First-principles data

Hf0.5Zr0.5O2 in the tetragonal P42/nmc structure with Ba replacing 3.12% of the cations, charge-balanced by vacancies on 1.56% of the O sites, in-plane cell vectors of the polar phase's (001) plane scaled by +3% biaxial strain, own orientation of lowest energy, one special quasi-random Zr16Hf15BaO63 cell / r2SCAN+rVV10 (remark: the tetragonal cell is distorted, and is tetragonal only on average) / mean Z* of Ba: 2.78 e / mean Z* of Hf: 5.21 e / mean Z* of Zr: 5.28 e / mean Z* of O: -2.62 e
O-deficient, Ba-doped monoclinic HfO2 (P21/c), 3.12% of cation sites holding Ba and 1.56% of O sites empty for charge neutrality, in-plane cell vectors of the polar phase's (111) plane scaled by +1% biaxial strain, own orientation of lowest energy, one special quasi-random Hf31BaO63 cell / r2SCAN+rVV10 / mean Z* of Ba: 2.91 e / mean Z* of Hf: 5.15 e / mean Z* of O: -2.58 e